Simulation summary

DFT (r2SCAN) run on NiPd3Si4 (No. 11) finished: shear modulus = 70 GPa, Young's modulus = 185 GPa
r²SCAN+U run on Ca2VO3 (No. 12) finished: shear modulus = 91 GPa, Young's modulus = 222 GPa
DFT (r2SCAN) run on TcMn4Ge3 (No. 162) finished: shear modulus = 62 GPa, Young's modulus = 160 GPa
DFT (r2SCAN) run on GdNi4In (No. 216) finished: shear modulus = 56 GPa, Young's modulus = 150 GPa